Computed values

We ran DD-PBE0 on HSE06 geometries on a Mn_{Zn} center in OZn (charge +2, spin 3/2, about Cs symmetry, nucleus: Zn with 4 O at 1.93 to 2.13 Å, 3.32 Å from the atom with the most spin, mean of 2 alike) and found that its ⁶⁷Zn quadrupolar coupling constant CQ is 25.6 MHz and its N↑ − N↓ in the atom's Voronoi cell is 0.004 electrons.